Calculated properties

crystal	space group	case	method	remark	result
Sn2S3Se	Cm	sheet, 1 layer	LDA	doubtful	electron affinity (EA) 5.30 eV
cotunnite-type CaH2	Pnma	(010) surface, 3.5 Å film	PBE	doubtful: it includes the strain energy of another functional's geometry	surface energy per unit area 0.56 J/m2